With HISS, we obtain for an O vacancy with added H near the interface of SiO2 on the polar faces of 4H-SiC (model 3) (0.8 Å into the amorphous SiO2 from interface 1, the Si face, (0001), of 4H-SiC against SiO2) (remark: one site in one model; shallow levels aren't counted; its depth differs with its charge) a favored charge state with the Fermi energy at the 4H-SiC VBM of 1 e and a stable defect charge in the n-type limit (EF = E_CBM) of 4H-SiC of -1 e.